Within ωB97X-D3(BJ), gaseous B(SiH3)2⁻ (triplet, anion of: bis(silyl)boron) is found to have a Hirshfeld charge on the B atom of -0.35 e, a Hirshfeld charge on each silyl ligand of -0.33 e, a Hirshfeld spin population on the B atom of 1.19 and a Hirshfeld spin population on each silyl ligand of 0.40. Within ωB97X-D3(BJ), gaseous BH2(AsH3) (name: (arsine)dihydridoboron) (remark: the neutral has a lower form) is found to have a Hirshfeld charge on the B atom of -0.15 e, a Hirshfeld charge on each lone H on the central B of -0.07 e, a Hirshfeld charge on the arsine ligand of 0.30 e, a Hirshfeld spin population on the B atom of 0.60, a Hirshfeld spin population on each lone H on the central B of 0.04 and a Hirshfeld spin population on the arsine ligand of 0.32. Within ωB97X-D3(BJ), gaseous BMe2(OSiH3)⁺ (doublet, cation of: dimethyl(siloxy)borane) is found to have a Hirshfeld charge on the B atom of 0.35 e, a least positive Hirshfeld charge on one methyl ligand of 0.21 e, a most positive Hirshfeld charge on one methyl ligand of 0.25 e, a Hirshfeld charge on the siloxo ligand of 0.19 e, a Hirshfeld spin population on the B atom of 0.14 and a lowest Hirshfeld spin population on one methyl ligand of 0.29. gaseous BH3(NMe3) (name: trihydrido(trimethylamine)boron) was studied in ωB97X-D3(BJ), where its Hirshfeld charge on the B atom equals -0.10 e, its Hirshfeld charge on each lone H on the central B equals -0.11 e and its Hirshfeld charge on the trimethylamine ligand equals 0.41 e. gaseous BF2Br⁻ (doublet, anion of: bromodifluoroborane) was studied in ωB97X-D3(BJ) (remark: the ion is at best metastable), where its Hirshfeld charge on the B atom equals -0.07 e, its Hirshfeld charge on each F atom equals -0.26 e, its Hirshfeld charge on the Br atom equals -0.41 e, its Hirshfeld spin population on the B atom equals 0.71, its Hirshfeld spin population on each F atom equals 0.07 and its Hirshfeld spin population on the Br atom equals 0.14. gaseous BH3(AsH3)⁻ (doublet, in loosely held pieces, anion of: (arsine)trihydridoboron) was studied in ωB97X-D3(BJ), where its Hirshfeld charge on the B atom equals -0.24 e and its Hirshfeld spin population on the B atom equals 0.14. Within ωB97X-D3(BJ), gaseous B(AsH3) (name: (arsine)boron) is found to have a Hirshfeld charge on the B atom of -0.21 e, a Hirshfeld charge on the arsine ligand of 0.21 e, a Hirshfeld spin population on the B atom of 0.80 and a Hirshfeld spin population on the arsine ligand of 0.20. Within ωB97X-D3(BJ), gaseous BCl(NMe3)⁺ (doublet, cation of: chloro(trimethylamine)boron) is found to have a Hirshfeld charge on the B atom of 0.21 e, a Hirshfeld charge on the Cl atom of 0.08 e, a Hirshfeld charge on the trimethylamine ligand of 0.71 e, a Hirshfeld spin population on the B atom of 0.74, a Hirshfeld spin population on the Cl atom of 0.12 and a Hirshfeld spin population on the trimethylamine ligand of 0.14. gaseous BCl(OH)⁻ (singlet, in loosely held pieces, anion of: chloro(hydroxo)boron) was studied in ωB97X-D3(BJ), where its Hirshfeld charge on the B atom equals -0.21 e and its Hirshfeld charge on the Cl atom equals -0.59 e. gaseous BCl2(OMe)⁻ (doublet, anion of: dichloro(methoxy)borane) was studied in ωB97X-D3(BJ) (remark: the ion is at best metastable), where its Hirshfeld charge on the B atom equals -0.07 e, its Hirshfeld charge on each Cl atom equals -0.31 e, its Hirshfeld charge on the methoxo ligand equals -0.30 e, its Hirshfeld spin population on the B atom equals 0.69, its Hirshfeld spin population on each Cl atom equals 0.11 and its Hirshfeld spin population on the methoxo ligand equals 0.09. gaseous BMe2(NH2)⁺ (doublet, cation of: aminodimethylborane) was studied in ωB97X-D3(BJ), where its Hirshfeld charge on the B atom equals 0.30 e, its Hirshfeld charge on each methyl ligand equals 0.11 e, its Hirshfeld charge on the amido ligand equals 0.48 e, its Hirshfeld spin population on the B atom equals 0.06, its Hirshfeld spin population on each methyl ligand equals 0.1 and its Hirshfeld spin population on the amido ligand equals 0.73. gaseous B(CH2SiMe3)Cl2⁻ (doublet, anion of: dichloro(trimethylsilylmethyl)borane) was studied in ωB97X-D3(BJ) (remark: the ion is at best metastable), where its Hirshfeld charge on the B atom equals -0.12 e, its Hirshfeld charge on the trimethylsilylmethyl ligand equals -0.37 e, its Hirshfeld charge on each Cl atom equals -0.27 e, its Hirshfeld spin population on the B atom equals 0.65, its Hirshfeld spin population on the trimethylsilylmethyl ligand equals 0.13 and its Hirshfeld spin population on each Cl atom equals 0.11.